First-principles data

[rev-vdW-DF2 on r2SCAN+rVV10 geometries] amorphous In2O3, one H2O molecule (remark: not checked against measurements; a learned potential made the glass; for the intact gas, which may also react with the glass; in some cells the energy may include a settling of the glass, or a lower site may be missing): E_sol (most stable site, vs. free gas, < 0 if bound, median of 5 cells) = 0.16 eV
[rev-vdW-DF2 on r2SCAN+rVV10 geometries] Na2Si2O5 glass, one H2 molecule (remark: not checked against measurements; a learned potential made the glass): E_sol (most stable site, vs. free gas, < 0 if bound, median of 5 cells) = -0.10 eV
[PBE0-D3(BJ) on r2SCAN+rVV10 geometries] Hf2Si2O5N2 glass, one Ar atom (remark: not checked against measurements; a learned potential made the glass; in some cells the energy may include a settling of the glass): E_sol (most stable site, vs. free gas, < 0 if bound, median of 5 cells) = 0.22 eV
[r2SCAN+rVV10] La2Si2O7 glass, one N2 molecule (remark: not checked against measurements; a learned potential made the glass; in some cells a lower site may be missing): E_sol (most stable site, vs. free gas, < 0 if bound, median of 5 cells) = 0.25 eV, zero-point-corrected solution energy at the lowest-energy site (gas-phase reference, negative when bound, median over 5 cells) = 0.30 eV
[r2SCAN on r2SCAN+rVV10 geometries] amorphous Sc2O3, one Kr atom (remark: not checked against measurements; a learned potential made the glass): E_sol (most stable site, vs. free gas, < 0 if bound, median of 5 cells) = 3.06 eV